At the rev-vdW-DF2 level, the reaction Ni(CH2CHCH2)(Cp)* → Ni(Cp)* + CH2CHCH2* on Ni-terminated δ-Ni2Si(100) (axes b < a < c) precovered with 2.9 N(CH3)2 per nm² (surface cell area 1.05 nm²) (remark: this method missed its lab check on clean surfaces' barriers; the surface itself rearranges; the layer rearranges into a higher form than its reference, and a lower one may exist) shows an apparent activation energy relative to the gas-phase reactant of -0.58 eV.